{"compound": "ordered Hf0.25Zr0.75O2", "space_group": "#115", "method": "DFT-PBEsol", "remark": "doubtful", "directionally averaged hole effective mass (harmonic mean) [mₑ]": 1.647}
{"compound": "Cu2AlGaO4", "space_group": "#164", "method": "PW91", "remark": "doubtful", "directionally averaged hole effective mass (harmonic mean) [mₑ]": 3.776}
{"compound": "Sn2CSiO8", "space_group": "#5", "method": "PBEsol+D3(BJ)", "remark": "doubtful", "directionally averaged hole effective mass (harmonic mean) [mₑ]": 5.971}
{"compound": "In4GaP5", "space_group": "Imm2", "system": "-3.6% uniaxial strain along [001]", "method": "DFT (LDA)", "directionally averaged hole effective mass (harmonic mean) [mₑ]": 0.131}
{"compound": "RbKHg2F6", "space_group": "#123", "method": "DFT-PBEsol", "remark": "doubtful", "directionally averaged hole effective mass (harmonic mean) [mₑ]": 0.815}
{"compound": "Pb2ZrTiO6", "space_group": "R3m", "system": "+1.6% biaxial strain in the (0001) plane", "method": "WC", "directionally averaged hole effective mass (harmonic mean) [mₑ]": 0.634}
{"compound": "ordered MgS0.5Se0.5", "space_group": "#156", "system": "at 4 GPa", "method": "DFT-PBE", "directionally averaged hole effective mass (harmonic mean) [mₑ]": 0.656}
{"compound": "PbCd2S2Se", "space_group": "#156", "method": "DFT-PBE", "directionally averaged hole effective mass (harmonic mean) [mₑ]": 0.662}
{"compound": "cubic CsO4Cl", "space_group": "#216", "method": "DFT-PBE", "remark": "doubtful", "directionally averaged hole effective mass (harmonic mean) [mₑ]": 4.233}
{"compound": "Na2BiSbO6", "space_group": "#146", "method": "DFT-PBE", "remark": "doubtful", "directionally averaged hole effective mass (harmonic mean) [mₑ]": 4.871}
{"compound": "M'-YTaO4", "space_group": "P2/c", "system": "+3% biaxial strain in the (100) plane, other dimensions held", "method": "DFT (LDA)", "directionally averaged hole effective mass (harmonic mean) [mₑ]": 1.868, "strain energy [meV/atom]": 23.51, "average in-plane stress (tensile positive) [GPa]": 9.887}
{"compound": "MnZnS2", "space_group": "#8", "method": "DFT (LDA)", "remark": "doubtful", "directionally averaged hole effective mass (harmonic mean) [mₑ]": 0.907}
{"compound": "TaNb2VO10", "space_group": "#6", "method": "DFT (LDA)", "directionally averaged hole effective mass (harmonic mean) [mₑ]": 2.248}
{"compound": "BaAl2HfO6", "space_group": "#155", "system": "at 6 GPa", "method": "DFT-PBEsol", "directionally averaged hole effective mass (harmonic mean) [mₑ]": 1.058}
{"compound": "GaAl2P3", "space_group": "#156", "system": "-1% (11-20) biaxial strain", "method": "DFT (LDA)", "directionally averaged hole effective mass (harmonic mean) [mₑ]": 0.281}
{"compound": "BiPb2TaO6", "space_group": "Pmm2", "method": "DFT-r2SCAN", "remark": "doubtful", "directionally averaged hole effective mass (harmonic mean) [mₑ]": 1.369}
{"compound": "K3NaTe2O6", "space_group": "P-3", "system": "-2.4% biaxial strain in the (0001) plane", "method": "DFT-PBEsol", "directionally averaged hole effective mass (harmonic mean) [mₑ]": 2.042, "strain energy [meV/atom]": 6.051, "average in-plane stress (tensile positive) [GPa]": -2.200}
{"compound": "Zr2Br5Cl3", "space_group": "P1", "system": "-1.2% biaxial strain in the (010) plane", "method": "PBE+D3(BJ)", "remark": "doubtful", "directionally averaged hole effective mass (harmonic mean) [mₑ]": 1.512}
{"compound": "In2Hf2O7", "space_group": "#12", "method": "DFT (LDA)", "remark": "doubtful", "directionally averaged hole effective mass (harmonic mean) [mₑ]": 2.337}
{"compound": "VReS4", "system": "2D slab", "method": "GLLB-SC", "directionally averaged hole effective mass (harmonic mean) [mₑ]": 3.009}
{"compound": "ordered GaSe0.25S0.75", "space_group": "#6", "method": "DFT-PBEsol", "directionally averaged hole effective mass (harmonic mean) [mₑ]": 0.541, "modulus of rigidity (Hill average) [GPa]": 12.36, "Hill Young's modulus EH [GPa]": 31.33, "polycrystalline Poisson's ratio ν (Hill average)": 0.267, "polycrystalline P-wave velocity [km s⁻¹]": 3.068}
{"compound": "Hf2TiVO8", "space_group": "#8", "method": "DFT-PBEsol", "remark": "doubtful", "directionally averaged hole effective mass (harmonic mean) [mₑ]": 5.186}
{"compound": "Al7P2As5", "space_group": "#160", "method": "DFT-PBE", "directionally averaged hole effective mass (harmonic mean) [mₑ]": 0.275}
{"compound": "Ga3AlP3As", "space_group": "#8", "system": "+1.5% (001) biaxial strain", "method": "PBE+D3(BJ)", "directionally averaged hole effective mass (harmonic mean) [mₑ]": 0.197}